DFT-HSE06 predicts that W at the Hf position ($\mathrm{W_{Hf}}$) in ferroelectric orthorhombic hafnium oxide (charge -2, spin 1, about C1 symmetry, nucleus: Hf with 7 O at 2.06 to 2.21 Å, 3.45 Å from the atom with the most spin) (remark: this charge is never the stable one; the electron may be partly the host's own) has a net spin on the atom (in its Voronoi cell) of 0.003 electrons and a net d spin on the atom (in its PAW sphere) of 0.002 electrons.